Computed values

When the (100) surface of HfO2 [Pca21] (7.8 Å film) is calculated with GGA-PBEsol, the electron affinity is 3.2 eV. When HfO2 (phase not stated) is measured, the electron affinity is 2.5 eV.